Calculated properties

the reaction cyclo[C(C)CHCHCHCH]* + O* → cyclo[C(C)CCHCHCH]* + OH* on Ir(111) by harmonic transition-state theory on RPBE//rev-vdW-DF2 => common logarithm of the rate constant of the forward reaction in s⁻¹ per site, at 200 °C and unit coverages 1.0, common logarithm of the rate constant of the forward reaction in s⁻¹ per site, at 300 °C and unit coverages 3.3, common logarithm of the rate constant of the forward reaction in s⁻¹ per site, at 400 °C and unit coverages 4.9, log10(k_rev/s⁻¹) at 300 °C, per site at unit coverages 5.5
otherwise uncovered silicon (001) surface with 2×1 periodicity, reaction In(CH3)2* → InCH3* + CH3* (decomposition of an adsorbed fragment; the group's CH3 moves to a surface Si atom that is three or more bonds from its site, and its In atom bonds to a surface Si atom that is two bonds from its site) at the two atoms of one dimer (Si-In(CH3)2 and Si-CH3), 2.36 nm² cell by r2SCAN+rVV10 (remark: this method missed its lab check on barriers; the path was followed in a higher electronic state; the surface rearranged as it relaxed) => Ea 0.23 eV, reverse barrier 1.81 eV
diffusion of the interstitial O along the Σ3 (112)[1-10] symmetric tilt grain boundary in CsCl-type IrAl by RPBE (remark: not checked against measurements) => migration barrier along [1-10] 1.40 eV, migration barrier along [11-1] 1.74 eV, migration barrier along the easiest direction, referenced to bulk 1.15 eV, migration barrier in the easiest direction minus the bulk's, plus the segregation energy -0.64 eV
α-gold monoselenide (space group #12), r2SCAN structure, axes b < c < a by r2SCAN with spin–orbit coupling + Boltzmann transport with a constant mean free path (remark: not checked against measurements; without dispersion, so weakly bound layers or chains may lie too far apart) => transverse orbital magnetoresistance Δρ/ρ at Bλ = 100 T nm (averaged over three axes) 1.2 %, transverse orbital magnetoresistance Δρ/ρ at Bλ = 1000 T nm (averaged over three axes) 93 %, longitudinal orbital MR (three-axis average, field × mean free path = 100 T nm) 0.38 %, longitudinal orbital MR (three-axis average, field × mean free path = 1000 T nm) 8.0 %
the reaction CH3Cl* → CH3* + Cl* on Ni/Si-terminated NiSi(111) by rev-vdW-DF2 (remark: this method missed its lab check) => transition-state energy relative to the adsorbed reactant 0.48 eV, apparent activation energy relative to the gas-phase reactant 0.08 eV
gas-phase ion-pair formation e⁻ + SiMe3I → SiMe2I⁺ + CH3⁻ + e⁻ by B2GP-PLYP-D3(BJ)//ωB97X-D3(BJ) (remark: not checked against measurements) => thermochemical threshold Eth(0 K) 10.41 eV
aqueous Si–N bond cleavage in SiF3-N(SiH3)2 (Si3N4 cluster model) by H2O with the assistance of NH3, 3 further explicit waters, etchant at 1 mol/L, associative path by ωB97M-V/SMD//B3LYP-D4 (remark: this method missed its lab check) => ΔG of the reactant complex vs. separated reactants (25 °C) 32.6 kJ/mol, ΔG(INT1, adduct) at 25 °C relative to separated reactants 6.4 kJ/mol, G_rel of intermediate 2 (adduct, 25 °C, reference: reactants at infinite separation) -41.4 kJ/mol, G_rel of the 3rd TS (H transfer, T = 25 °C, zero at separated reactants) 16.6 kJ/mol, ΔG(INT3, adduct) vs. separated reactants at 25 °C 6.0 kJ/mol, Gibbs energy ΔG of the fourth TS (silicon–nitrogen bond cleavage and hydrogen transfer) relative to the separate reactants at 25 °C 7.2 kJ/mol
single-silanol-terminated (101) surface of α-cristobalite SiO2 with a hydroxyl density of 4.9 nm⁻², etch step (*O)3Si(OCH3) + HF(g) + H2O(g) → (*O)2SiF(OCH3) + *OH + H2O(g) (HF breaking the Si-O back bond, with H2O as the proton's relay), 1.63 nm² cell by HSE06-D3(BJ)//r2SCAN+rVV10 with a CCSD(T) cluster correction (remark: r2SCAN+rVV10 missed its lab check on barriers) => activation energy from the adsorbed state 1.29 eV, transition state energy ETS referenced to the free reactants 0.03 eV
amorphous In-Ga-Zn oxide (In:Ga:Zn = 3:1:2), O atom (bonded to 2 In, 1 Ga and 1 Zn at 1.91 to 2.28 Å), defect-free, quenched sample 3 by r2SCAN (remark: such values missed their lab check; a learned potential made the glass) => ¹⁷O quadrupole coupling constant (C_Q) -1.26 MHz, asymmetry parameter η of the electric field gradient tensor 0.86
polar orthorhombic (Pca21) Hf0.5Zr0.5O2 with Gd on 12.5% of the cation sites and Ta on 12.5% of the cation sites, stress-free, one quasi-random Hf12Zr12Gd4Ta4O64 cell by r2SCAN+rVV10 (remark: not checked against measurements; 4f levels left out) => theoretical band gap Eg (counting any defect levels) 4.07 eV
gas-phase dissociative ionization e⁻ + InMe(OMe) → In(OMe)⁺ + CH3 + 2 e⁻ by CCSD(T)//ωB97X-D3(BJ) (remark: not checked against measurements) => thermochemical threshold Eth(0 K) 8.98 eV
H3O⁺-assisted cleavage of the Si–O bond by H3PO4 in water for the Si(OSiH3)2(OH)-OSiH3 cluster model of SiO2, 3 further explicit waters, etchant at 1 mol/L, its parts already together, associative path by ωB97M-V/SMD//B3LYP-D4 (remark: this method missed its lab check) => gas-phase electronic energy component of the Gibbs free energy of activation at 25 °C -45.6 kJ/mol, continuum solvation contribution to the Gibbs energy of activation at 25 °C 40.8 kJ/mol, ZPE correction to the activation free energy at 25 °C 7.9 kJ/mol, thermal enthalpy contribution to the Gibbs free energy of activation at 25 °C -5.6 kJ/mol, entropic barrier −TΔS‡ at 25 °C 73.1 kJ/mol
vacant O site near the interface of SiO2 on both polar faces of GaN, 6.1 Å into the amorphous SiO2 from interface 1, the Ga face, (0001), of GaN against SiO2, total charge 0, reaction: Si-Si + H2O → Si-OH + H-Si by RPBE + transition-state theory with a kT/h prefactor (remark: one path at one site in one model; may include a change elsewhere in the stack; not checked against measurements) => log10(kf/s⁻¹) with zero-point energy correction at 125 °C 0.7, log10(kf/s⁻¹) with zero-point energy correction at 400 °C 5.9, zero-point-corrected log10 of the reverse reaction rate in s⁻¹ at 125 °C -31.7, zero-point-corrected log10 of the reverse reaction rate in s⁻¹ at 400 °C -13.3
a-SiOCN containing 11 at.% H (Si40O40N18C10H14 cell), reaction Si-O + HF → Si-F + H-O of one molecule with one Si-O bond, at one 1.62 Å bond picked as typical, with the attacked Si bonded to 3 O and 1 N, and the leaving O to 2 Si at an angle of 120° to the bond by r2SCAN on r2SCAN+rVV10 geometries (remark: not checked against measurements; the glass is a bond-switching model) => initial-state energy (molecule next to the bond) referenced to the free gas and the bare glass -0.36 eV
polar Pca2₁ phase of HfO2 with 12.5 cat.% Dy and compensating vacancies on 3.12% of O sites, stress-free, one quasi-random Hf28Dy4O62 cell, uniform polarization reversal with oxygen crossing the cation planes, through Pbcm by r2SCAN+rVV10 (remark: not checked against measurements) => polarization reversal barrier 180.6 meV per formula unit, energy difference between the reversed and initial states at fixed dopant positions 24.0 meV per formula unit, spontaneous polarisation along c, taken as half the switched charge 69.7 μC/cm²
beta-gallium oxide, substitutional Fe impurity at the Ga site, charge 0, spin 5/2, on the Ga site with 6 O at a mean 2.00 Å, about Cs symmetry, nucleus: Fe with 6 O at 1.96 to 2.12 Å, part of the defect and with the most spin by DD-PBE0 on HSE06 geometries (remark: transition-metal guests' couplings missed their lab check; the orbital term is left out, and may be large) => isotropic ⁵⁷Fe hyperfine coupling constant A_iso -21.2 MHz, iron-57 axial hyperfine constant (A∥ − A_iso)/2 0.08 MHz
(La_Hf, V_O) defect pair at the 180° domain wall parallel to (100) in the polar orthorhombic Pca2₁ phase of Hf0.5Zr0.5O2, with the tetragonal pattern reversed and the polar layers in register, cations ordered in planes that alternate along c, charge +1, defect at (0, 0, 0) and (-0.25, -0.25, -0.25) of the non-polar parent's cell, 3-fold O site, one defect per 51 Å² of wall by HSE06 on r2SCAN+rVV10 geometries (remark: not checked against measurements; the defect changes its form as the wall passes; uncorrected for its images' field, which can attract the wall) => abs(E_domain 1 − E_domain 2) of the defect 1.490 eV
a-SiN:H with 20 at.% H (Si44N62H26 model), one Kr atom, at one cell's lowest site, centred 2.78 Å from the nearest atom of the undisturbed glass, closest contact Kr to H 2.79 Å by rev-vdW-DF2 on r2SCAN+rVV10 geometries (remark: not checked against measurements; the glass is a bond-switching model) => gas insertion energy E_ins (w.r.t. the free gas, negative for binding) -0.40 eV
OH-terminated amorphous HfO2 (6.7 OH nm⁻²), Mo(C6H6)2 adsorbed, 1.19 nm² cell by r2SCAN+rVV10 (remark: one patch of a glass that a learned potential made) => change in the cell's dipole moment on adsorption (positive if its positive end points outward) 0.08 e Å, zero-point energy correction to the adsorption energy 0.03 eV, harmonic-limit adsorption entropy at 250 °C, 1 bar -163 J/(mol K)
single-layer NbOI2 sheet with the NbOI2-type lattice, at -2% strain along the metal-oxygen chain axis with the other axis held, relaxed from a polar start by r2SCAN+rVV10 (remark: not checked against measurements; it has no polar well) => Nb-O distance (Nb with 6 neighbors) 1.91 Å, shortest Nb–I bond length for 6-coordinate Nb 2.78 angstrom, longest Nb–I bond distance at the 6-coordinate Nb site 2.90 angstrom
BaAg2Sn2 (space group I4/mmm), r2SCAN structure by PBEsol => ballistic conductance per unit area across the (001) plane 0.518 ×10¹⁵ S/m², ballistic conductance per unit area across the (100) plane 0.410 ×10¹⁵ S/m², ballistic conductance per unit area across the (110) plane 0.406 ×10¹⁵ S/m², ballistic conductance per unit area across the (101) plane 0.430 ×10¹⁵ S/m², ballistic conductance per unit area across the (111) plane 0.417 ×10¹⁵ S/m²
gas-phase dissociation Zn(allyl)Me → ZnMe + allyl by B2GP-PLYP-D3(BJ)//ωB97X-D3(BJ) (remark: not checked against measurements) => bond dissociation energy at 0 K 2.44 eV
In–Cs pair (neutral atoms, isolated), lowest electronic state found, spin-unrestricted by scalar-relativistic r2SCAN (remark: spin-contaminated, so the true ground state's may differ) => twice the total spin projection (2S_z) at 0.6 Å 0.00, twice the total spin projection (2S_z) at 0.8 Å 2
zinc-blende gallium phosphide, complex of a substitutional Si impurity at the Ga site and a P-site vacancy, in its lowest form at each charge by DD-r2SCAN (remark: the pair may not be bound; not checked against measurements) => V_rel (q = +2, EF = VBM) 1.7 Å^3, relaxation volume for q = +2, EF at the CBM -4.0 Å^3, dE_f/dε_∥ ((001) biaxial strain, tension positive, charge state +2, EF = E_VBM) -11 meV/%, lowest slope of formation energy vs. tensile strain among defect orientations, uniaxial stress along [110], charge +2, Fermi level at the valence band maximum -8 meV/%, upper limit over orientations of the formation energy vs. tensile strain slope, uniaxial stress along [110], charge +2, Fermi energy at the valence band edge -2 meV/%